HSE06+D3(BJ) gives the oxygen interstitial (O_i) in the vicinity of the monolayer MoS2/a-SiO2 interface (0.1 Å into the monolayer MoS2 from interface 1, bonded to 1 S at charge 0, bonded to 1 S at charge -2) (remark: one site in one model; a charge may be bound only by the small cell; this method missed its lab check) an isotropic Mo-95 hyperfine coupling constant of the atom with the largest spin density, charge state -1 of 8.6 MHz.